DFT results

Formula	Space group	System	Method	Remark	Result
gas-phase reaction Ti(NMe2)3(NiPr2) → Ti(NHiPr)(NMe2)3 + propene	-	-	transition-state theory on PBE0-D3(BJ)	not checked against measurements	log10(k∞/s⁻¹) at 200 °C -17.4; log10(k∞/s⁻¹) at 300 °C -12.1; log10(k∞/s⁻¹) at 400 °C -8.3
Mo(110), with half a layer of O in threefold hollows (2×1)	-	C atom (bonded to 3 H and C; one of 2 alike) of intact adsorbed acetone, coverage 0.89 per nm²	r²SCAN ΔSCF on r²SCAN+rVV10 geometries	not checked against measurements	core-level C 1s binding-energy shift (relative to C bonded to 3 H and C in gaseous acetone, after adding the adsorbate-free surface's work function) -0.66 eV; initial-state part of the C 1s shift (relative to C bonded to 3 H and C in gaseous acetone, after adding the adsorbate-free surface's work function) 1.68 eV; final-state (screening) part of the C 1s shift (relative to C bonded to 3 H and C in gaseous acetone, after adding the adsorbate-free surface's work function) -2.34 eV
β-gallium(III) oxide	C2/m, monoclinic	copper-for-gallium substitution, charge +1, spin 3/2, on the Ga site with 6 O at a mean 2.00 Å, about Cs symmetry, nucleus: Cu with 6 O at 1.94 to 2.03 Å, part of the defect and with the most spin	HSE06	-	site spin magnetisation (Voronoi-cell integration) 1.083 electrons; net s-electron spin within the atom's projector augmented-wave sphere -0.009 electrons; atomic p spin population ρp (PAW sphere) -0.012 electrons; d contribution to the site's PAW-sphere spin magnetisation 1.111 electrons
Mo(110)/a-Al2O3/Mo(110) stack with 6.2 extra O atoms per nm²	-	O atom (bonded to 1 Al at 1.81 Å and 2 Mo at 1.97 to 2.06 Å; 2.5 Å from the defect's centre; 1.3 Å outside the electrode's outer plane) at a Mo vacancy (0.3 Å outside the electrode's outer plane) in a stack	PBEsol ΔSCF on r²SCAN geometries	atoms' shifts narrowly missed their lab check; one small model of the interface; the stack has a lower, rebuilt form; the shift's zero is unsure by a few tenths of an eV	ΔBE(O 1s) vs. the defect-free a-Al2O3 average at 3–5.5 Å from the metal -1.59 eV; initial-state contribution to the O 1s core-level shift relative to the average line 3 to 5.5 Å from the metal in defect-free amorphous Al2O3 -0.06 eV; O 1s core-level shift due to final-state effects, taking as reference the mean line 3 to 5.5 Å from the metal in the defect-free amorphous Al2O3 layer -1.53 eV
the reactant complex of the gas-phase protolysis SnCl2 + N2H4 → Sn(NH2NH)Cl + HCl	-	singlet	ωB97M-V//ωB97X-D3(BJ)	not checked against measurements	H(298 K) − ΣH(free reactants, 298 K) -102.0 kJ/mol
reaction Ti(CH3)2Cp2* → Ti(cyclo[CCHCHCHCH])(CH3)2(Cp)* + H* on Al-terminated Al3Ti(110) precovered with 2.7 CH3CH(CH2)CH3 per nm²	-	slab cell with a surface area of 1.87 nm²	r²SCAN+rVV10//rev-vdW-DF2	the same calculation in rev-vdW-DF2 missed its lab check on clean surfaces' barriers; the program warned about an electronic state; an adsorbed state may be short-lived; it may split as it lands; the barrier may be too high, as the path starts above the reactants' lowest state	activation barrier relative to the adsorbed reactant 1.71 eV
one extra Ru atom in 7% F fluorosilicate glass (SiOF)	-	averaged over cells with only the lowest-energy site of each counted	HSE06 on r²SCAN geometries	not checked against measurements; the glass is a bond-switching model	charge-state transition level (2+/+) referenced to the VBM 2.20 eV; charge-state transition level (+/0) referenced to the VBM 4.75 eV; charge-state transition level (0/-) referenced to the VBM 5.66 eV
Al occupying one Hf site in a monoclinic HfO2(010) stack with Mo(110) top and bottom electrodes and extra O at an areal density of 5.6 nm⁻²	-	7-fold O-coordinated site in m-HfO2, 10.6 Å from the electrode's outermost plane at interface 2, 9.4×10¹³ cm⁻²	HSE06	one site in one model; a hybrid's energy for a metal is a doubtful reference; not checked against measurements	defect formation energy, Fermi level at that of the electrode, fcc Al and hcp Hf references 2.43 eV
gas-phase ion-pair formation e⁻ + SbH2(OMe) → SbH2⁻ + OCH3⁺ (rearranged) + e⁻	-	-	CCSD(T)//ωB97X-D3(BJ)	not checked against measurements	0 K thermochemical threshold energy 8.60 eV
clean Ru(0001) surface	-	reaction C4H7O* + H2O → butanal + OH* at a full inhibitor layer of butanal (bound by butanal → C4H7O* + ½ H2; 3.8 per nm²), in-plane cell area 1.57 nm²	r²SCAN+rVV10	this method missed its lab check on layers' densities and losses	transition-state level, with the zero of energy at the separated reactants 0.02 eV; energy change of reaction from isolated reactants to adsorbed products -0.19 eV; reaction energy including product desorption, relative to the separated reactants 0.67 eV; desorption energy of the gaseous by-product 0.86 eV
Si0.5Ge0.5(100)-(2×1), with one Cl on each dimer atom, after replacing 4.9 Cl per nm² by F	-	reaction Cl(surface) + HF(g) → F(surface) + HCl(g), 1.23 nm² slab cell	RPBE//r²SCAN+rVV10	r2SCAN+rVV10 missed its lab check on metals; a rebuilt layer, which a real surface needn't reach; one random arrangement of the alloy	ΔEr averaged over coverage from 0 to this value -0.22 eV; mean energy change of the reaction on going from 3.3 nm⁻² to this coverage -0.18 eV
bare bixbyite In2O3(111)	-	Mo atom (in ClMoO2; bonded to 2 O and Cl, and to O of the surface) of reacted MoO2Cl2 (split into ClMoO2 (on In and O) and Cl (on In)), coverage 0.56 per nm²	PBEsol ΔSCF on r²SCAN+rVV10 geometries	its lab check passed, but had no case like this; its calibration, in a metal, may not carry over; other products may be lower; less sure, as electrons probably drifted into a level that the hole pulls down; functionals disagree widely; less sure for a transition metal in a compound	Mo 3d5/2 core-electron binding energy (CEBE) from the adsorbate-free substrate's vacuum level on a scale anchored to one measured line 237.26 eV
amorphous 3:1:2 indium-gallium-zinc oxide	-	In atom (bonded to 6 O; 3.69 Å from the defect) at interstitial H (charge -1; as H on metal; nearest metals In at 1.8 Å, Zn at 1.8 Å, In at 2.8 Å, Zn at 2.8 Å and Zn at 3.0 Å)	LAK on r²SCAN geometries	such values missed their lab check, which had only other elements; a learned potential made the glass; usually not the lowest form at this charge; includes a lasting rearrangement of the glass	¹¹⁵In C_Q -65 MHz
gas-phase reaction Mo(N(CH3)2)4 → MoH(N(CH3)2)3 + CH3NCH2	-	-	rev-vdW-DF2//PBE0-D3(BJ)	not checked against measurements; a ground state's spin is unsure	enthalpy change for the reaction at 298 K 188.7 kJ/mol
isolated system of one neutral fluorine atom and one neutral argon atom	-	spin-polarized (unrestricted), lowest state found	scalar-relativistic r²SCAN	spin-contaminated, so the true ground state's may differ	2M_S at R = 0.1 Å 1
gallium arsenide	P63mc, hexagonal	twin-like I3 (T2) stacking fault on (0001) planes	HSE06 on r²SCAN geometries	not checked against measurements	planar fault energy -49.8 mJ/m²